According to HSE06 hybrid DFT, Nb substituting for Sc (7-fold site) in Sc4Ir3 (R-3m) (1 in 16) has a ΔE_sub of 0.6 eV. At the DFT (PBEsol) level, an In-on-Ge substitution (site 1 of 3) in Sn3Ge3Si10 (Cm) (1 in every 6 substituted) shows a ΔE_sub of 0.8 eV. At the r²SCAN+SOC level, a Sb-on-Si substitution in Zn2AuLaSi (C2) (1 in every 5 substituted) (remark: doubtful: it includes the strain energy of another functional's geometry) shows a ΔE_sub of -0.2 eV. At the BLYP level, a Pb-on-Al substitution (site 3 of 3) in Al2GaInP4 (P-4m2) (1 in every 8 substituted) (remark: doubtful: it includes the strain energy of another functional's geometry) shows a ΔE_sub of 2.8 eV.